Computed values

monoclinic (P21/c) Hf0.5Zr0.5O2 with Mg on 3.12% of the cation sites and compensating vacancies on 1.56% of the O sites, clamped to the polar phase's (001) plane at -2% biaxial strain, in its own lowest orientation, one quasi-random Zr16Hf15MgO63 cell / HSE06 on r2SCAN+rVV10 geometries (remark: not checked against measurements) / calculated bandgap energy (counting any defect levels) 5.44 eV
Dy-doped layered hexagonal GaN (25% of cation sites, layers held flat), zero pressure, one Ga₃₆Dy₁₂N₄₈ SQS / r2SCAN+rVV10 (remark: the same calculation in HSE06 missed its lab check; 4f levels left out) / calculated bandgap energy (counting any defect levels) 1.44 eV
polar orthorhombic (Pca21) HfO2 with Ca on 6.25% of the cation sites and compensating vacancies on 3.12% of the O sites, (001) film at 0% biaxial strain, one quasi-random Hf30Ca2O62 cell / HSE06 on r2SCAN+rVV10 geometries (remark: not checked against measurements) / calculated bandgap energy (counting any defect levels) 5.15 eV
5-layer stack of WS2 in AbA BcB CbC BcB CbC stacking, sites labeled bottom to top, uppercase for anions and lowercase for cations / LDA (remark: not checked against measurements) / calculated bandgap energy 0.94 eV
rutile TiO₂ with 1 Ti replaced by In and 1 by P in a supercell of 8 formula units, lowest-energy arrangement identified, zero stress, space group Cm (No. 8) / HSE06 on r2SCAN+rVV10 geometries (remark: not checked against measurements) / calculated bandgap energy 3.72 eV
rutile cell of 8 TiO₂ formula units with 2 Ti replaced with Ba and 2 O atoms removed, most favorable arrangement found, C2 symmetry, no external stress / DD-PBE0 on r2SCAN+rVV10 geometries (remark: not checked against measurements; the rutile cell is probably only metastable; the rutile cell is partly reconstructed; functionals give different space groups; the structure is a saddle, not a minimum) / calculated bandgap energy 4.93 eV
B-doped layered hexagonal Al₀.₇₅Sc₀.₂₅N (8.33% of cation sites, layers held flat), pinned to the wurtzite polymorph's (0001) surface mesh, biaxial in-plane strain of 0%, cation disorder from a single Al₃₂Sc₁₂B₄N₄₈ SQS / HSE06 on r2SCAN+rVV10 geometries (remark: this method missed its lab check) / calculated bandgap energy (counting any defect levels) 2.98 eV
non-polar orthorhombic (Pbcn) HfO2 with Ti on 9.38% of the cation sites, stress-free, one quasi-random Hf29Ti3O64 cell / r2SCAN+rVV10 (remark: not checked against measurements) / calculated bandgap energy (counting any defect levels) 3.97 eV
P42/nmc tetragonal HfO₂ containing 6.25% yttrium and 6.25% niobium on the metal sites, epitaxial constraint: polar phase (001), biaxial strain 0%, orientation of lowest energy for this phase, 1 SQS, Hf₂₈Y₂Nb₂O₆₄ / HSE06 on r2SCAN+rVV10 geometries (remark: not checked against measurements; the tetragonal cell is distorted, and is tetragonal only on average) / calculated bandgap energy (counting any defect levels) 4.90 eV
monoclinic (P21/c) ZrO2 with Bi on 12.5% of the cation sites and compensating vacancies on 3.12% of the O sites, stress-free, one quasi-random Zr28Bi4O62 cell / PBEsol (remark: not checked against measurements; the monoclinic phase is strongly distorted) / calculated bandgap energy (counting any defect levels) 2.47 eV
anatase TiO₂ with 1 Ti replaced by Zr in a supercell of 8 formula units, (101) epilayer with +2% biaxial strain, sp. gr. P1 / r2SCAN+rVV10 (remark: not checked against measurements) / calculated bandgap energy 2.59 eV
rock-salt MgO supercell with 2 of its 16 Mg atoms replaced by Be, single quasirandom cell, (111) film, biaxial strain ε_∥ = +1%, SG P1 / HSE06 on r2SCAN+rVV10 geometries (remark: not checked against measurements) / calculated bandgap energy 6.26 eV
polar orthorhombic (Pca21) HfO2 with Sr on 3.12% of the cation sites and compensating vacancies on 1.56% of the O sites, clamped to the polar phase's (111) plane at +3% biaxial strain, in its own lowest orientation, one quasi-random Hf31SrO63 cell / LDA (remark: not checked against measurements) / calculated bandgap energy (counting any defect levels) 3.71 eV
Mg-doped polar orthorhombic ZrO₂ (Pca2₁) with Mg on 3.12% of cation sites and charge-compensating vacancies on 1.56% of O sites, (111) film with ε_xx = ε_yy = +1% in the film plane, one Zr₃₁MgO₆₃ SQS supercell, homogeneous reversal, former spacer layers carrying the polarization afterwards and former polar layers acting as spacers / HSE06 on r2SCAN+rVV10 geometries / calculated bandgap energy (at the transition state) 5.39 eV
charge-compensated Zn-doped tetragonal HfO₂ (P42/nmc) with Zn on 9.38% of cation sites and vacancies on 4.69% of O sites, zero pressure, one Hf₂₉Zn₃O₆₁ SQS / HSE06 on r2SCAN+rVV10 geometries (remark: not checked against measurements; the tetragonal cell is distorted, and is tetragonal only on average) / calculated bandgap energy (counting any defect levels) 5.76 eV
rutile TiO2, (101) film at -2% biaxial strain, space group P21/c / DD-PBE0 on r2SCAN+rVV10 geometries (remark: not checked against measurements) / calculated bandgap energy 3.00 eV
polar orthorhombic (Pca21) Hf0.5Zr0.5O2 with Sm on 18.8% of the cation sites and compensating vacancies on 4.69% of the O sites, stress-free, one quasi-random Hf13Zr13Sm6O61 cell / HSE06 (remark: not checked against measurements; the polar phase is strongly distorted; a more distorted form of the stress-free polar phase is lower; 4f levels left out) / calculated bandgap energy (counting any defect levels) 5.36 eV
monoclinic (P21/c) HfO2 with Sc on 3.12% of the cation sites and Nb on 3.12% of the cation sites, stress-free, one quasi-random Hf30ScNbO64 cell / r2SCAN (remark: not checked against measurements) / calculated bandgap energy (counting any defect levels) 3.41 eV
perovskite CaTiO3 with 3 Y for Ca and 3 Al for Ti in 8 formula units, one quasi-random cell, stress-free, space group P1 / PBEsol (remark: not checked against measurements) / calculated bandgap energy 2.42 eV
layered hexagonal GaN co-doped with 8.33 cat% Zn and 8.33 cat% Hf, held flat, zero pressure, one Ga₄₀Zn₄Hf₄N₄₈ SQS / r2SCAN (remark: the same calculation in HSE06 missed its lab check) / calculated bandgap energy (counting any defect levels) 1.68 eV
monoclinic (P21/c) ZrO2 with Gd on 6.25% of the cation sites, Ge on 3.12% of the cation sites and compensating vacancies on 1.56% of the O sites, stress-free, one quasi-random Zr29Gd2GeO63 cell / HSE06 (remark: not checked against measurements; 4f levels left out) / calculated bandgap energy (counting any defect levels) 5.30 eV
CaTiO₃ (perovskite) with vacancy concentrations of 1/8 V_Ti and 2/8 V_O per formula unit, most favorable arrangement found, P1 symmetry, no external stress / DD-PBE0 on r2SCAN+rVV10 geometries (remark: not checked against measurements) / calculated bandgap energy 3.87 eV
Ca-Si co-doped wurtzite GaN with 16.7% Ca and 16.7% Si on the cation sites, (0001) growth plane, +2% biaxial strain, disorder represented by a single quasi-random Ga₃₂Ca₈Si₈N₄₈ supercell / PBEsol (remark: the same calculation in HSE06 missed its lab check) / calculated bandgap energy (counting any defect levels) 1.25 eV
wurtzite AlN with Zn on 6.25% of the cation sites and W on 2.08% of the cation sites, stress-free, one quasi-random Al44Zn3WN48 cell / LDA (remark: the same calculation in HSE06 missed its lab check) / calculated bandgap energy (counting any defect levels) 1.58 eV